Formula & Case & Functional & Remark & Thermochemical threshold energy at 0 K [eV] \\
\hline
formation of a rearranged CF$_3$CH⁺ ion via e⁻ + CF$_3$CHF → CF$_3$CH⁺ + F + 2e⁻ in the gas phase & parent molecule: 1,2,2,2-tetrafluoroethyl radical & ωB97M-V//ωB97X-D3(BJ) & not checked against measurements & 12.71 \\